Task: estimate the ωB97M-V//ωB97X-D3(BJ) result for the gas-phase dissociative electron attachment e⁻ + SiCl(OMe)3 → Si(OMe)3⁻ + Cl (remark: not checked against measurements).
Answer: thermochemical onset at 0 K 3.73 eV

Task: estimate the PBE0-D3(BJ)//ωB97X-D3(BJ) result for the gas-phase dissociative ionization e⁻ + CF3CH=CF2 → CF2=CH + CF3⁺ + 2 e⁻ (parent molecule: 1,1,3,3,3-pentafluoropropene).
Answer: thermochemical onset at 0 K 13.70 eV

Q: What does B2GP-PLYP-D3(BJ)//ωB97X-D3(BJ) give for the gas-phase dissociative ionization e⁻ + BH3(PMe3) → BH3 + PMe3⁺ + 2 e⁻ (remark: not checked against measurements)?
A: The thermochemical onset at 0 K is 9.28 eV.

Task: estimate the ωB97M-V//ωB97X-D3(BJ) result for the gas-phase dissociative electron attachment e⁻ + Mo(NtBu)2Me → Mo(NtBu)2⁻ + CH3 (remark: not checked against measurements).
Answer: thermochemical onset at 0 K 1.56 eV

Task: estimate the CCSD(T)//ωB97X-D3(BJ) result for the gas-phase dissociative electron attachment e⁻ + InMeEt → InEt⁻ + CH3 (remark: not checked against measurements).
Answer: thermochemical onset at 0 K 0.88 eV

Task: estimate the ωB97M-V//ωB97X-D3(BJ) result for the reaction BHCl2(g) + e⁻ → BCl2(g) + H⁻(g) (remark: not checked against measurements).
Answer: thermochemical onset at 0 K 3.75 eV

Task: estimate the PBE0-D3(BJ)//ωB97X-D3(BJ) result for dissociative ionization of gas-phase GeOCl by electron impact to give GeCl⁺ + O + 2e⁻ (remark: not checked against measurements).
Answer: thermochemical onset at 0 K 11.40 eV

Task: estimate the B2GP-PLYP-D3(BJ)//ωB97X-D3(BJ) result for the reaction Si(SiCl3)Cl(g) + e⁻ → Si(SiCl3)(g) + Cl⁻(g) (remark: not checked against measurements).
Answer: thermochemical onset at 0 K 0.67 eV